Simulation summary

Formula, Symmetry, System, Functional, Remark, Result
HgTeCl, P-1, "sheet, 2 layers", GW (G₀W₀@r2SCAN), -, computed energy band gap 2.28 eV
P-Ti3AlC, -, "Sc-on-Ti substitution (Sc_Ti), substitution level 1/24", PBEsol, -, density of states within about 0.4 eV of the Fermi energy 0.641 states/eV per atom
sodium osmium oxide (NaOsO3), "Pnma, no. 62", "(001) slab, 10.6 Å thick film", r2SCAN, -, work function φ 4.69 eV
In8TeS2Se5, -, "neutral antisite Se on the S sublattice (Se_S) (site 2 of 2) in a sheet, 32-atom supercell", r2SCAN+D3(BJ)-ATM, doubtful, conduction band minimum below the vacuum level 4.15 eV
Au9Cu8Ag, C2/m, close pair, MACE-MPA-0 (machine-learned potential), -, pair binding energy (negative = bound) 0.085 eV
MgRh2Ni, I-4m2, "(100) surface, 5.6 Å film", PBEsol, -, computed energy band gap 0.00 eV
yttrium rhodium hydride (YRhH6), "R-3m, no. 166", "Er-on-Y substitution (Er_Y), substitution level 1/4", PBEsol, -, substitution energy E_sub 0.49 eV
intermetallic Nb2W (001), "I4/mmm, no. 139", 4.9 Å thick film, HSE06, -, computed energy band gap 0.00 eV